| Formula | Symmetry | Case | Method | Remark | Result |
|---|---|---|---|---|---|
| HfZrO4 | Pc | W on Hf's site next to interstitial H, net spin 0 μB at charge +3 and 1 μB at charge +2 | r²SCAN | the pair isn't bound at some charges; such energies were too low in their lab check | vertical optical emission energy, conduction band to defect, charge +3 before capture 1.30 eV; vertical optical transition energy for electron ionization at q = +2 3.06 eV |
| h-BN | P6₃/mmc | Va_B, N↑ − N↓ equivalent to 1 μB at q = 0 and 2 μB at q = -1 | r²SCAN | may be a broken-symmetry spin state; such energies were too low in their lab check | vertical optical emission energy, conduction band to defect, charge 0 before capture 3.34 eV; vertical optical transition energy for electron ionization at q = -1 4.12 eV; vertical transition energy for radiative hole capture, initial charge state -1 0.66 eV; Franck-Condon photoionization energy for hole release from charge 0 1.45 eV |
| diamond (C) | - | Mg_C–Hᵢ center, N↑ − N↓ equivalent to 1 μB at q = 0 and 0 μB at q = -1 | DD-r2SCAN | such values missed their lab check | vertical optical emission energy, conduction band to defect, charge 0 before capture 3.21 eV; vertical optical transition energy for electron ionization at q = -1 3.59 eV; vertical transition energy for radiative hole capture, initial charge state -1 1.99 eV; Franck-Condon photoionization energy for hole release from charge 0 2.37 eV |
| 4H-CSi | - | P_C–Cᵢ center, h configuration on the C sublattice, M(q = +1) = 0 μ_B, M(q = 0) = 1 μ_B | HSE | may be a broken-symmetry spin state; it has rearranged away from the named sites; such energies were too low in their lab check | vertical optical emission energy, conduction band to defect, charge +1 before capture 0.42 eV; vertical optical transition energy for electron ionization at q = 0 2.21 eV; vertical transition energy for radiative hole capture, initial charge state 0 0.93 eV; Franck-Condon photoionization energy for hole release from charge +1 2.72 eV |